SrZn2Si2(010) surface in Imm2, orthorhombic, 8.9 Å thick film by PBEsol (remark: doubtful) → density of states within about 0.2 eV of the Fermi level 0.353 states/eV per atom
Ru3Ag in P4/mmm, tetragonal by PBEsol → density of states within about 0.2 eV of the Fermi level 1.283 states/eV per atom, shear modulus (Hill average) 116.4 GPa, Young's modulus (Hill average) 302.1 GPa, elastic constant C11 454.8 GPa, elastic constant C12 130.6 GPa, elastic constant C13 191.0 GPa
NbOSe in P63mc, hexagonal by r2SCAN → density of states within about 0.2 eV of the Fermi level 1.211 states/eV per atom
B2 CoAl(110) surface, 5.9 Å thick film by r2SCAN → density of states within about 0.2 eV of the Fermi level 0.695 states/eV per atom
HgIn2, (100) film, about 9 Å thick, with Au for the outermost Hg by LDA (remark: doubtful) → density of states within about 0.2 eV of the Fermi level 0.486 states/eV per atom
NaAlGe in P4/nmm, tetragonal by SCAN → density of states within about 0.2 eV of the Fermi level 0.129 states/eV per atom
WSiC2 in R3m, rhombohedral by WC → density of states within about 0.2 eV of the Fermi level 0.400 states/eV per atom, mean Fermi velocity 3.377 10⁵ m/s
TaSnS3Se in Pm, monoclinic, two-dimensional (2D) nanosheet, 2L by LDA+SOC → density of states within about 0.2 eV of the Fermi level 0.401 states/eV per atom
GeTe, (100)-oriented film, ca. 12 Å thick, outermost germanium exchanged for cadmium by LDA → density of states within about 0.2 eV of the Fermi level 0.336 states/eV per atom
TaNb in Cmmm, (010) surface, 7.0 Å film by PBEsol → density of states within about 0.2 eV of the Fermi level 1.311 states/eV per atom
Ni6SiSe2 in I4mm, (100) surface, 3.5 Å film by PBE → density of states within about 0.2 eV of the Fermi level 1.113 states/eV per atom
ordered TaAs0.5P0.5(11-20) surface in P-6m2, hexagonal, 6.6 Å thick film by PBEsol (remark: doubtful) → density of states within about 0.2 eV of the Fermi level 0.253 states/eV per atom
MnP-type PdSi(100) surface, 11.1 Å thick film by PBEsol → density of states within about 0.2 eV of the Fermi level 0.364 states/eV per atom
hcp Lu(0001) surface, 5.5 Å thick film by revPBE → density of states within about 0.2 eV of the Fermi level 2.707 states/eV per atom
In3NAs2 in P3m1, trigonal by r2SCAN+D3(BJ) → density of states within about 0.2 eV of the Fermi level 0.112 states/eV per atom
PtPdCo2 in Pmmm by r2SCAN+rVV10 → density of states within about 0.2 eV of the Fermi level 0.806 states/eV per atom, mean Fermi velocity 3.822 10⁵ m/s, spin polarisation near the Fermi level -61.78 %, largest spin moment on one atom 2.210 μB